First-principles data

| crystal | system | method | remark | reaction barrier referenced to the separately adsorbed reactants [eV] |
|---|---|---|---|---|
| reaction MoCp(CO)2(NO)* + O* → Mo(CO)2(NO)* + cyclo[CH(O)CHCHCHCH]* on Mo(111) | - | rev-vdW-DF2 | this method missed its lab check; only an estimate, as no saddle converged | 2.26 |
| reaction Ru(C2H5)Cp(CO)2* + O* → Ru(C2H4)Cp(CO)2* + OH* on Ru(0001) precovered with 5.0 O per nm² | 1.59 nm² surface supercell | optB88-vdW//rev-vdW-DF2 | the same calculation in rev-vdW-DF2 missed its lab check on clean surfaces' barriers | 1.73 |